DFT-LDA run on SnPbSb2O4Cl2 (space group Amm2) (remark: doubtful: it includes the strain energy of another functional's geometry) finished: mixing energy relative to PbSbO2Cl and SnSbO2Cl in the Cmcm structure = -0.293 meV per atom